First-principles data

- cubic zinc thioindate in Fd-3m, #227: r²SCAN with HSE06 band edges p-type doping limit above the VBM 1.30 eV, depth of the n-type pinning level below EC 0.12 eV
- rock-salt barium monoselenide in Fm-3m, #225: r²SCAN+rVV10 with HSE06 band edges p-type doping limit above the VBM -0.47 eV, depth of the n-type pinning level below EC -1.63 eV
- Ba5 N6 Si2 in P212121, #19: r²SCAN with HSE06 band edges p-type doping limit above the VBM 0.54 eV
- strontium metasilicate in P-1, #2: r²SCAN with HSE06 band edges (remark: only lower bounds) p-type doping limit above the VBM 0.54 eV, depth of the n-type pinning level below EC 0.64 eV
- HgCdS2 in Pmn21: r²SCAN+rVV10 with HSE06 band edges p-type doping limit above the VBM -0.12 eV, depth of the n-type pinning level below EC -0.60 eV
- Cd2 O1 Se1 in I-42d, #122: r²SCAN with HSE06 band edges p-type doping limit above the VBM 0.18 eV, depth of the n-type pinning level below EC -1.94 eV
- Ir2S3 in Pbcn: r²SCAN with HSE06 band edges p-type doping limit above the VBM -1.21 eV, depth of the n-type pinning level below EC 0.16 eV
- Ag2 Ca1 O4 in I41/a, #88: r²SCAN with HSE06 band edges (remark: only lower bounds) p-type doping limit above the VBM 0.40 eV, depth of the n-type pinning level below EC -1.24 eV
- ordered MgTe0.25Se0.75 in R3m, #160: r²SCAN+rVV10 with HSE06 band edges p-type doping limit above the VBM -0.10 eV, depth of the n-type pinning level below EC -0.61 eV
- Mo4 O15 Y2 in P21/c, #14: r²SCAN with HSE06 band edges (remark: only lower bounds) p-type doping limit above the VBM 2.00 eV, depth of the n-type pinning level below EC 0.41 eV
- NaCl-type strontium monosulfide: r²SCAN+rVV10 with HSE06 band edges p-type doping limit above the VBM -0.52 eV, depth of the n-type pinning level below EC -1.52 eV
- CuBSeS in Cc: r²SCAN with HSE06 band edges p-type doping limit above the VBM -0.90 eV, depth of the n-type pinning level below EC 1.72 eV
- ordered Mg0.75Zn0.25O in Pmmm, #47: r²SCAN with HSE06 band edges (remark: only lower bounds) p-type doping limit above the VBM 0.12 eV, depth of the n-type pinning level below EC 1.12 eV
- wurtzite gallium(III) antimonide: r²SCAN+rVV10 with HSE06 band edges p-type doping limit above the VBM -0.99 eV, depth of the n-type pinning level below EC -0.15 eV
- Cu2GeSe3 in Cc: r²SCAN with HSE06 band edges p-type doping limit above the VBM -0.67 eV, depth of the n-type pinning level below EC -0.07 eV
- wolframite-type magnesium molybdate in P2/c, #13: r²SCAN with HSE06 band edges (remark: only lower bounds) p-type doping limit above the VBM 1.65 eV, depth of the n-type pinning level below EC -0.27 eV